First-principles data

r2SCAN+U shifted to the HSE06 gap run on fluorite UO2 finished: α at 589 nm (direct transitions only) = 0.00 per μm, maximum theoretical PV efficiency for a 0.5-micrometer-thick absorber (direct absorption only) = 12.7 %
r2SCAN+rVV10 shifted to the HSE06 gap run on triclinic C20H5F5 (space group P-1, No. 2) finished: α at 589 nm (direct transitions only) = 0.00 per μm, maximum theoretical PV efficiency for a 0.5-micrometer-thick absorber (direct absorption only) = 11.3 %